Calculated properties

* N on O's site near the interface of amorphous SiO2 on amorphous InGaZnO4, 3.0 Å into the amorphous InGaZnO4 from interface 1, at a site bonded to 1 Ga + 1 In + 2 Zn: hybrid DFT (HSE06) (remark: one site in one model; a metastable level; the glass itself may hold the carrier; not converged with the cell's size; this method missed its lab check) transition level above valence band of amorphous InGaZnO4 (0/-1) 1.75 eV, transition level below conduction band of amorphous InGaZnO4 (0/-1) 0.87 eV, transition level above valence band of amorphous SiO2 (0/-1) 2.12 eV, transition level below conduction band of amorphous SiO2 (0/-1) 5.35 eV